DFT results

reaction HCOOH* → CHOH* + O* on Ru(0001) precovered with 1.3 DMBD per nm², 1.59 nm² cell, dmbd: 2,3-dimethylbutadiene; rev-vdW-DF2 (remark: this method missed its lab check on clean surfaces' barriers; the clean surface's cell may differ in width); TS energy shift, covered minus clean surface, gas-referenced: 0.09 eV